{"formula": "Y3AsS2", "sg": "P-3m1", "case": "(11-20) surface, 5.9 Å film", "xc": "HSE12", "work function [eV]": 2.8}
{"formula": "Cu2ZnGaTe4", "sg": "I-42m", "xc": "r2SCAN+SOC", "density of states within about 0.4 eV of the Fermi level [states/eV per atom]": 0.410}
{"formula": "tetragonal Hg5 S2 Te3", "sg": "I-4m2", "case": "(100) surface, 8.9-Å-thick slab", "xc": "r²SCAN", "remark": "doubtful: the cells may differ in a second way, such as a distortion that only some of them made, so their differences needn't come from the stated change", "surface energy [J/m²]": 0.1}
{"formula": "tetragonal P2 Rh1 Ru1 Sr1", "sg": "I-4m2", "xc": "r²SCAN", "volume [Å³ per atom]": 19}
{"formula": "hexagonal As1 Na1 Rb2", "sg": "P6_3/mmc", "xc": "MACE-MPA-0 (machine-learned potential)", "remark": "without LO-TO splitting", "highest zone-center phonon [cm⁻¹]": 132}
{"formula": "H2MnAsO5", "sg": "C2/c", "case": "neutral O vacancy (next to 1 As and 1 Mn), 36-atom cell", "xc": "SCAN+rVV10", "remark": "not the ground state", "net spin moment of the cell [μB]": 16, "largest spin moment on one atom [μB]": 3.709}
{"formula": "tetragonal Hf1 Si2 Ti2", "sg": "P4/mbm", "case": "(101) surface, 10.5-Å-thick slab", "xc": "N12", "density of states within about 0.2 eV of the Fermi level [states/eV per atom]": 0.920}
{"formula": "Nb5SiAs2", "sg": "C2/c", "xc": "GGA-PBEsol", "remark": "doubtful: it relaxed to a cell whose proportions differ from the given one's by over 8%", "density of states within about 0.4 eV of the Fermi level [states/eV per atom]": 0.548}
{"formula": "RuPdSi4", "sg": "R-3m", "case": "neutral Ru vacancy, 24-atom cell, from the pure elements", "xc": "OFR2", "remark": "doubtful: it includes the strain energy of another functional's geometry", "formation energy [eV]": 1.7}
{"formula": "monoclinic F4 Na1 V1", "sg": "P2_1/c", "xc": "r²SCAN", "lattice constant a [Å]": 7.825, "lattice constant b [Å]": 5.280, "lattice constant c [Å]": 7.537}
{"formula": "Pt3 S2 Se2 Te2", "case": "two-dimensional (2D) nanosheet", "xc": "SCAN", "electron affinity [eV]": 4.3}
{"formula": "monoclinic O5 Se1 Sn1", "sg": "C2/c", "xc": "r²SCAN", "volume [Å³ per atom]": 14}
{"formula": "orthorhombic B3 Hf2", "sg": "Cmcm", "xc": "HSE06", "density of states within about 0.2 eV of the Fermi level [states/eV per atom]": 0.179}
{"formula": "monoclinic Hf3 O8 Ti1", "sg": "Pm", "case": "Hf-site La (La_{Hf}) (site 3 of 3), substituted fraction x = 1/12", "xc": "WC", "net spin moment of the cell [μB]": 1, "largest spin moment on one atom [μB]": 0.457}
{"formula": "tetragonal Mo3 W5", "sg": "P4/mmm", "case": "(110) surface, 8.9-Å-thick slab", "xc": "PET-OMat-S (machine-learned potential)", "surface energy [J/m²]": 3.0}
{"formula": "monoclinic Pt1 Se4 Zr1", "sg": "C2/m", "case": "two-dimensional (2D) nanosheet, thickness of 2 layers", "xc": "rev-vdW-DF2", "ionization energy [eV]": 5.4}
{"formula": "NaCrSe2", "sg": "R3m", "case": "(11-20) surface, 7.4 Å film", "xc": "rMS-RPBEl", "electron affinity [eV]": 3.9}
{"formula": "Cd3ZnS4", "sg": "R3m", "case": "In substituting for Zn, 1 in 4", "xc": "r²SCAN", "lattice constant a [Å]": 4.110, "lattice constant c [Å]": 40.16, "mean distance from the doped site to its 4 nearest neighbours [Å]": 2.604, "change in volume per atom [%]": 2.526}
{"formula": "Co6Ni3Cu", "sg": "Amm2", "case": "(110) surface, 7.6 Å film", "xc": "HSE06", "remark": "doubtful: the run may have ended in a false, metastable or unconverged electronic or spin state", "work function [eV]": 4.2}
{"formula": "monoclinic As2 Ba1 O8 Zr1", "sg": "C2/m", "case": "Ba-site Y (Y_{Ba}), substituted fraction x = 1/4", "xc": "HSE06", "remark": "doubtful", "net spin moment of the cell [μB]": 0.249, "largest spin moment on one atom [μB]": 0.105}
{"formula": "monoclinic Co2 Mn1 Se6", "sg": "C2/m", "case": "two-dimensional (2D) nanosheet, thickness of 2 layers", "xc": "LDA", "cleavage energy [J/m²]": 0.4}
{"formula": "rhombohedral Fe1 La1", "sg": "R-3m", "case": "(11-20) surface, 3.9-Å-thick slab", "xc": "GGA-PBEsol", "mean distance to the nearest neighbour [Å]": 2.290, "distance between the film's outermost nuclei [Å]": 2.031, "shortest distance between two atoms [Å]": 2.087}
{"formula": "Sc2TiB6", "sg": "P6/mmm", "case": "(10-10) surface, 18.5 Å film", "xc": "r²SCAN", "work function [eV]": 3.6}
{"formula": "rhombohedral Br6 K2 Sn1 Sr1", "sg": "R3", "case": "neutral vacancy on the Br sublattice (V_{Br}) (site 1 of 2), 30-site supercell", "xc": "HLE17", "net spin moment of the cell [μB]": 1.03, "largest spin moment on one atom [μB]": 0.378}